Q: What does DFT (r2SCAN) give for Gd12Al16Hf3O48 in #148?
A: The volume is 11.8 Å³/atom.

Task: estimate the r2SCAN+U result for the (111) surface of HgMoO4 in C2/c.
Answer: surface formation energy 0.32 J/m²

Q: What does DFT (r2SCAN) give for the (111) surface of TiW2O6 in P42/mnm?
A: The surface formation energy is 1.61 J/m².

Q: What does DFT (r2SCAN) give for FeSiB in #12?
A: The magnetic moment is 0.00 μB per atom.